Computed values

Sc on Y's site in cubic Y2O3 (Ia-3) (charge +1, spin 1/2, on the Y site with 6 O at a mean 2.28 Å, about C1 symmetry, nucleus: Y with 6 O at 2.16 to 2.64 Å, 2.64 Å from the atom with the most spin) was studied in DD-PBE0 on HSE06 geometries (remark: the isotropic part lacks core polarization), where its ⁸⁹Y isotropic hyperfine coupling constant equals 8.82 MHz and its ⁸⁹Y uniaxial hyperfine constant (A∥ − a_iso)/2 equals -1.81 MHz.